DFT results

amorphous InGaZnO4 of low density (5.53 g/cm³), Ga atom (with a share of the trapped electrons; neighbours O at 1.87, 1.92 and 1.93 Å; nearest metal Zn at 2.34 Å; 3.14 Å from the defect) at interstitial H (charge -1; as a hydroxyl; nearest metals In at 2.5 Å, Ga at 2.6 Å, In at 2.8 Å, In at 2.8 Å and Zn at 2.9 Å)
functional: HSE06 on r²SCAN geometries
remark: such values missed their lab check; a learned potential made the glass; it may ionize in a larger cell; metals trap two of the electrons, and in HSE06 such forms are almost never as stable as charge +1
quadrupole coupling C_Q of ⁷¹Ga: 27.0 MHz
field-gradient asymmetry η: 0.66